Calculated properties

PBE0-D3(BJ)/SMD//B3LYP-D4 gives HF-mediated Si–N bond scission in the SiCN model cluster Si(NH2)3-N(CH3)SiH3 in water (microsolvated by 3 extra waters, 1 mol/L etchant, associative route, not the most favorable path found) (remark: this method missed its lab check; ωB97M-V's Si-N barriers are far below those from measured etch rates) a largest free energy barrier at 25 °C measured from the reactants or any preceding minimum of 58.9 kJ mol⁻¹. ωB97M-V/C-PCM//B3LYP-D4 gives HF2⁻ attack on Si(GeH3)F2–H (molecular model of SiGe) in water with rupture of the Si–H bond (plus 3 explicit H2O, etchant conc. 1 M, proceeding associatively) (remark: this method missed its lab check) a largest free energy barrier at 25 °C measured from the reactants or any preceding minimum of 28.9 kJ mol⁻¹ and a base-10 logarithm of the per-bond Eyring rate in s⁻¹ at 25 °C and an etchant concentration of 1 mol L⁻¹ of 7.7. PBE0-D3(BJ)/SMD//B3LYP-D4 predicts that Al-Sb bond breaking by H2O in the water-solvated Al(OH)2(H2O)-SbH2 cluster model of AlSb (extra explicit H2O: 3, medium: pure water, reaction: hydrolysis) (remark: this method missed its lab check; the metal has fewer neighbors than in many solids, so may react far more easily than its film; the metal may hold too few waters; ωB97M-V's barriers on metals are below measured ones) has a largest free energy barrier at 25 °C measured from the reactants or any preceding minimum of 27.1 kJ mol⁻¹ and a base-10 logarithm of the per-bond Eyring rate (s⁻¹) in neat water at 25 °C of 8.0. ωB97M-V/SMD//B3LYP-D4 predicts that the GeF3-SnH3 + CH3C(O)OOH reaction in water (Ge-Sn bond oxidation, cluster model of GeSn) (alternative path (not the lowest found) via multi-step oxidation, 3 extra explicit waters, 1 M etchant) (remark: this method missed its lab check; rough, as a constrained structure stands in for a saddle) has a largest free energy barrier at 25 °C measured from the reactants or any preceding minimum of 82.4 kJ mol⁻¹.